Calculated properties

| compound | space group | system | method | energy relative to the unstrained cell [meV/atom] | mean in-plane stress, positive in tension [GPa] |
|---|---|---|---|---|---|
| Al2GaN3 | P3m1 | +1.5% (10-10) biaxial strain, out-of-plane dimension fixed | PET-OMat-S (machine-learned potential) | 6.805 | 6.437 |